- Hf4GeSiN8 (space group C2/m, no. 12): GGA-PBEsol mean distance from Ge to its 4 nearest neighbours 2.048 Å, mean distance from Hf to its 4 nearest neighbours 2.095 Å
- tetragonal hafnium(IV) oxide (100) surface, 5.4 Å film: r²SCAN ionization potential 4.9 eV
- 4H-gold (0001) surface (space group P63/mmc, no. 194), 16.8 Å film: SCAN density of states within about 0.2 eV of the Fermi level 0.296 states/eV per atom
- NbCr3C4 (100) surface (space group C2/m, no. 12), 4.8 Å film: PET-OMat-S (machine-learned potential) surface energy 2.2 J/m2